Simulation summary

We ran r²SCAN+rVV10 on NbSe2I2 (C2/m) and found that its volume is 30.3 Å3/atom.